[r2SCAN] BiV₂Sr₄O₉ (Cm): magnetic moment per atom = 0.16 μB/atom
[PBE] In₄SbAs₃ (P3m1), biaxial ε∥ = +1.6%, (0001) plane: E(ε) − E(0) = 4.502 meV atom⁻¹, average in-plane stress (tensile positive) = 1.400 GPa
[PBE] Al₉Ir₂ (P2₁/c), -1.2% [001] uniaxial strain: theoretical energy band gap = 0.00 eV
[PBE] cupric oxide (CuO) (P4₂/mmc), biaxial ε∥ = +0.75%, (001) plane: density of states within about 0.2 eV of the Fermi energy = 0.558 states/eV per atom, mean Fermi velocity ⟨vF⟩ = 2.957 10⁵ m/s, E(ε) − E(0) = 0.812 meV atom⁻¹, average in-plane stress (tensile positive) = 1.413 GPa
[PBEsol] SnFe₂SrO₆ (P4/mmm), under an applied pressure of 1.5 GPa: density of states within about 0.2 eV of the Fermi energy = 0.310 states/eV per atom, spin polarisation in the vicinity of the Fermi level = 1.16 %, maximum site-projected spin moment = 2.619 μB
[PBE] Ga₅In₅PtLa₂ (I4̄m2): density ρ = 7.295 g/cm^3, average nearest-neighbor distance = 2.809 Å, cell parameter a = 4.663 Å, cell parameter along the c axis = 29.22 Å, average Pt-site bond length (8 nearest neighbors) = 2.671 Å
[PET-OMAD-S (machine-learned potential)] NbHfCN (P3m1): cell volume per atom = 11.2 Å3/atom
[GFN1-xTB (tight binding)] TiO2(B) (C2/m), +2% uniaxial strain along [010]: E(ε) − E(0) = 2.131 meV atom⁻¹, σ_uniaxial (tensile > 0) = 3.173 GPa
[PET-OMAD-S (machine-learned potential)] CuIn₃S₃Te₂ (P6̄2m): cell volume per atom = 32.9 Å3/atom
[PET-MAD-S 1.6 (machine-learned potential)] wurtzite zinc selenide, biaxial ε∥ = +1.5%, (0001) plane: E(ε) − E(0) = 3.838 meV atom⁻¹, average in-plane stress (tensile positive) = 1.774 GPa
[LAK] ZrHfCl₈ (P2) (remark: doubtful): electron effective mass m* = 6.09 m_e
[PET-MAD-S 1.6 (machine-learned potential)] WHf₄C₅ (R3̄m), +0.8% [0001] uniaxial strain: E(ε) − E(0) = 0.830 meV atom⁻¹, σ_uniaxial (tensile > 0) = 2.845 GPa